DFT results

crystal, case, functional, remark, transition level above valence band of Ge (+1/0) [eV], transition level above valence band of Ge (0/-1) [eV]
H interstitial close to the Ge(001)/Al₂O₃ interface, "0.9 Å into the amorphous Al2O3 from interface 1, the upper (001) face of Ge against Al2O3, bonded to 1 O at charge +1, bonded to 1 O at charge -1", HISS, "one site in one model; a metastable level in HSE06; includes a wider rearrangement of the stack; the H stays a proton, with its electrons on the stack's own atoms; the same calculation in HSE06 missed its lab check", 0.55, 0.13
a regular Ge-Ge bond with added F near the interface of GeO2 on Ge(001), 1.1 Å into the Ge from interface 1, HSE06 hybrid DFT, one site in one model; a metastable level; this method missed its lab check, 0.52, 0.07